Computed values

Within GGA-PBEsol, Al₃Pd₂Pt (space group #123) (remark: without LO-TO splitting) is found to have a highest Γ-point phonon frequency of 327 cm⁻¹.
ordered Na₁.₅Li₀.₅ZnGeSe₄ (space group #1) was studied in HSE06, where its calculated bandgap energy equals 2.70 eV.